DFT results

crystal & case & theory & remark & core-level N 1s binding energy (from the vacuum level of the adsorbate-free surface, calibrated to one measured line) [eV] & core-level N 1s binding-energy shift (relative to the substrate's own line) [eV] \\
\hline
(0001) face of beta-Si$_{3}$N$_{4}$ bearing 6.0 NH$_{2}$ and 6.0 NH species per square nanometre & N atom (in ClH7HfN3Si; bonded to H, Si and Hf) of the adsorbed product of the step Hf-N-H* + SiH2Cl2 → Hf-N-SiH2Cl* + HCl (earlier: HfCl4 binds at N-H and loses Cl as HCl, then NH3 replaces the grafted group's Cl with NH2, releasing HCl (three times)), at a coverage of 0.67/nm² & HSE06 ΔSCF on r²SCAN+rVV10 geometries & its lab check passed, but had no case like this; the product may have lower forms & 399.94 & -0.50 \\